Simulation summary

## Ag3GaSr (space group I4mm)
MACE-MPA-0 (machine-learned potential) results
remark: doubtful: it relaxed to a cell whose proportions differ from the given one's by over 8%
frequency of the lowest Γ-point optical mode (negative values denote imaginary frequencies): 39.64 1/cm

## IrPtNi4Al6 (space group I4mm)
DFT-PBEsol results
frequency of the lowest Γ-point optical mode (negative values denote imaginary frequencies): 96.10 1/cm